Computed values

Rb2YGaBr6 [R-3] by HSE06 hybrid DFT (remark: doubtful: the cell is unstable against strain in DFT) -> stiffness matrix element C11 22.99 GPa, stiffness matrix element C12 14.22 GPa, stiffness matrix element C13 9.56 GPa, stiffness matrix element C33 15.37 GPa, stiffness matrix element C44 1.50 GPa
SrNaN [I4mm] by PET-OMAD-S+D3(BJ) (machine-learned potential) -> stiffness matrix element C11 119.9 GPa, stiffness matrix element C12 -10.73 GPa, stiffness matrix element C13 38.77 GPa, stiffness matrix element C33 88.65 GPa, stiffness matrix element C44 -141.5 GPa
tetragonal Pd2CoAgAs2 [P-4m2, #115] by PET-OMat-S (machine-learned potential) (remark: doubtful: the cell is unstable against strain in DFT) -> stiffness matrix element C11 137.1 GPa, stiffness matrix element C12 115.3 GPa, stiffness matrix element C13 106.7 GPa, stiffness matrix element C33 212.6 GPa, stiffness matrix element C44 -49.63 GPa
LuGa2Ge2 [I4/mmm] by DFT (PBEsol) (remark: doubtful: the cell is unstable against strain in DFT) -> stiffness matrix element C11 95.86 GPa, stiffness matrix element C12 76.90 GPa, stiffness matrix element C13 53.10 GPa, stiffness matrix element C33 126.1 GPa, stiffness matrix element C44 -2.20 GPa
tetragonal ScB4N5 [I-4m2, #119] by MACE-MPA-0 (machine-learned potential) (remark: doubtful: the cell is unstable against strain in DFT) -> stiffness matrix element C11 595.2 GPa, stiffness matrix element C12 87.03 GPa, stiffness matrix element C13 203.8 GPa, stiffness matrix element C33 476.0 GPa, stiffness matrix element C44 -700.0 GPa
tetragonal BiCu4 [I4/m, #87] by MACE-MPA-0 (machine-learned potential) -> stiffness matrix element C11 113.5 GPa, stiffness matrix element C12 58.61 GPa, stiffness matrix element C13 80.27 GPa, stiffness matrix element C33 96.68 GPa, stiffness matrix element C44 26.78 GPa
cubic SnAu2Zn [Fm-3m, #225] by DFT (PBEsol) (remark: doubtful: the cell is unstable against strain in DFT) -> stiffness matrix element C11 89.20 GPa, stiffness matrix element C12 104.2 GPa, stiffness matrix element C44 -37.60 GPa
rhombohedral scandium aluminate (ScAlO3) [R-3c, #167] by MACE-MPA-0 (machine-learned potential) (remark: doubtful: the cell is unstable against strain in DFT) -> stiffness matrix element C11 177.7 GPa, stiffness matrix element C12 391.8 GPa, stiffness matrix element C13 87.89 GPa, stiffness matrix element C33 287.6 GPa, stiffness matrix element C44 82.80 GPa
VPdSi2 [P4/mmm] by PET-OMAD-S (machine-learned potential) (remark: doubtful: the cell is unstable against strain in DFT) -> stiffness matrix element C11 161.8 GPa, stiffness matrix element C12 213.7 GPa, stiffness matrix element C13 144.2 GPa, stiffness matrix element C33 247.5 GPa, stiffness matrix element C44 44.56 GPa
CoFe7 [Fm-3m] by HSE06 hybrid DFT (remark: doubtful) -> stiffness matrix element C11 -102.7 GPa, stiffness matrix element C12 292.7 GPa, stiffness matrix element C44 -296.7 GPa
cubic RuYRbH6 [F-43m, #216] by DFT (PBEsol) (remark: doubtful: the cell is unstable against strain in DFT) -> stiffness matrix element C11 106.6 GPa, stiffness matrix element C12 34.10 GPa, stiffness matrix element C44 -10.37 GPa
ReInAl2 [I4/mmm] by SevenNet-0 (machine-learned potential) -> stiffness matrix element C11 151.2 GPa, stiffness matrix element C12 161.5 GPa, stiffness matrix element C13 110.6 GPa, stiffness matrix element C33 181.8 GPa, stiffness matrix element C44 11.18 GPa
tetragonal PdCuAs [P4/nmm, #129] by SOGGA11 (remark: doubtful: the cell is unstable against strain in DFT) -> stiffness matrix element C11 153.3 GPa, stiffness matrix element C12 124.7 GPa, stiffness matrix element C13 103.5 GPa, stiffness matrix element C33 203.6 GPa, stiffness matrix element C44 -22.18 GPa
trigonal InAu2PdSb [P3m1, #156] by MACE-MPA-0 (machine-learned potential) (remark: doubtful: it relaxed to a cell whose proportions differ from the given one's by over 8%) -> stiffness matrix element C11 90.25 GPa, stiffness matrix element C12 77.43 GPa, stiffness matrix element C13 74.23 GPa, stiffness matrix element C33 73.30 GPa, stiffness matrix element C44 22.65 GPa
rhombohedral Hg2Mg3O5 [R-3m, #166] by PET-OMat-S (machine-learned potential) (remark: doubtful: the cell is unstable against strain in DFT) -> stiffness matrix element C11 200.3 GPa, stiffness matrix element C12 85.99 GPa, stiffness matrix element C13 89.81 GPa, stiffness matrix element C33 236.0 GPa, stiffness matrix element C44 -96.97 GPa
tetragonal InK2F5 [P4/mmm, #123] by PET-MAD-S 1.6 (machine-learned potential) (remark: doubtful: the cell is unstable against strain in DFT) -> stiffness matrix element C11 38.68 GPa, stiffness matrix element C12 4.51 GPa, stiffness matrix element C13 7.91 GPa, stiffness matrix element C33 128.4 GPa, stiffness matrix element C44 -5.09 GPa
trigonal LaCd2S3 [P-3m1, #164] by PET-OMat-S (machine-learned potential) (remark: doubtful: it relaxed to a cell whose proportions differ from the given one's by over 8%) -> stiffness matrix element C11 54.87 GPa, stiffness matrix element C12 30.81 GPa, stiffness matrix element C13 30.77 GPa, stiffness matrix element C33 56.21 GPa, stiffness matrix element C44 -3.46 GPa
tetragonal Al2InW [I4/mmm, #139] by DFT (PBEsol) (remark: doubtful: the cell is unstable against strain in DFT) -> stiffness matrix element C11 158.5 GPa, stiffness matrix element C12 191.5 GPa, stiffness matrix element C13 80.46 GPa, stiffness matrix element C33 244.9 GPa, stiffness matrix element C44 67.99 GPa
cubic NbRu3N4 [Pm-3m, #221] by GAM (remark: doubtful: the cell is unstable against strain in DFT) -> stiffness matrix element C11 417.3 GPa, stiffness matrix element C12 176.6 GPa, stiffness matrix element C44 -39.96 GPa
tetragonal Sn3Au4 [I4/mmm, #139] by PET-OMat-S (machine-learned potential) -> stiffness matrix element C11 65.19 GPa, stiffness matrix element C12 56.65 GPa, stiffness matrix element C13 40.36 GPa, stiffness matrix element C33 49.78 GPa, stiffness matrix element C44 -15.15 GPa
Pt5SiAs [P4/mmm] by DFT (PBEsol) (remark: doubtful: the cell is unstable against strain in DFT) -> stiffness matrix element C11 202.9 GPa, stiffness matrix element C12 280.4 GPa, stiffness matrix element C13 184.1 GPa, stiffness matrix element C33 263.9 GPa, stiffness matrix element C44 18.67 GPa
Cu3Co [R-3m] by EAM (force field) -> stiffness matrix element C11 219.1 GPa, stiffness matrix element C12 107.8 GPa, stiffness matrix element C13 76.43 GPa, stiffness matrix element C33 251.3 GPa, stiffness matrix element C44 23.92 GPa
tetragonal Ni2PtSi2 [P4/mbm, #127] by MACE-MPA-0 (machine-learned potential) -> stiffness matrix element C11 207.9 GPa, stiffness matrix element C12 211.8 GPa, stiffness matrix element C13 169.6 GPa, stiffness matrix element C33 242.4 GPa, stiffness matrix element C44 31.88 GPa
Pd2CuAl3 [P-3m1] by EAM (force field) -> stiffness matrix element C11 94.78 GPa, stiffness matrix element C12 66.88 GPa, stiffness matrix element C13 49.64 GPa, stiffness matrix element C33 139.3 GPa, stiffness matrix element C44 -5.04 GPa
WTiSi2C4 [P3m1] by DFT (PBEsol) (remark: doubtful: the cell is unstable against strain in DFT) -> stiffness matrix element C11 373.9 GPa, stiffness matrix element C12 130.8 GPa, stiffness matrix element C13 125.5 GPa, stiffness matrix element C33 407.6 GPa, stiffness matrix element C44 -17.12 GPa
cubic RhRuReGe [F-43m, #216] by MACE-MPA-0 (machine-learned potential) -> stiffness matrix element C11 112.5 GPa, stiffness matrix element C12 300.2 GPa, stiffness matrix element C44 0.27 GPa
SrGa3Si [I4mm] by HSE06 hybrid DFT -> stiffness matrix element C11 60.66 GPa, stiffness matrix element C12 75.76 GPa, stiffness matrix element C13 36.03 GPa, stiffness matrix element C33 115.2 GPa, stiffness matrix element C44 48.22 GPa
hexagonal SrCa2I6 [P-62m, #189] by DFT (PBEsol) (remark: doubtful: the cell is unstable against strain in DFT) -> stiffness matrix element C11 10.62 GPa, stiffness matrix element C12 60.55 GPa, stiffness matrix element C13 22.72 GPa, stiffness matrix element C33 32.93 GPa, stiffness matrix element C44 15.88 GPa
rhombohedral RbBrF2 [R-3m, #166] by PET-MAD-S 1.6 (machine-learned potential) -> stiffness matrix element C11 27.82 GPa, stiffness matrix element C12 14.33 GPa, stiffness matrix element C13 14.64 GPa, stiffness matrix element C33 22.30 GPa, stiffness matrix element C44 -1.45 GPa
rhombohedral TaVC [R3m, #160] by HSE06 hybrid DFT (remark: doubtful: the cell is unstable against strain in DFT) -> stiffness matrix element C11 344.3 GPa, stiffness matrix element C12 191.1 GPa, stiffness matrix element C13 181.7 GPa, stiffness matrix element C33 352.6 GPa, stiffness matrix element C44 -202.6 GPa
HfZrSn2S8 [I-4m2] by DFT (PBEsol) (remark: doubtful: the cell is unstable against strain in DFT) -> stiffness matrix element C11 138.4 GPa, stiffness matrix element C12 34.20 GPa, stiffness matrix element C13 53.80 GPa, stiffness matrix element C33 220.8 GPa, stiffness matrix element C44 25.50 GPa
tetragonal TaLaSi [P4/nmm, #129] by PET-OMAD-S (machine-learned potential) -> stiffness matrix element C11 91.72 GPa, stiffness matrix element C12 133.3 GPa, stiffness matrix element C13 41.48 GPa, stiffness matrix element C33 76.38 GPa, stiffness matrix element C44 18.49 GPa